Simulation summary

[DFT (r2SCAN)] H/Ge1Si1/F under 2.5% compressive strain at a hole concentration of 6×10¹² cm⁻²: band gap change due to the Stark effect = 37 meV
[LDA (rigid bands)] H/Ge1Si2/H slab (ε = +1%, electron sheet density n_s = 6×10¹² cm⁻²): band gap change due to the Stark effect = 70 meV, capacitance-equivalent SiO₂ thickness = 1.77 nm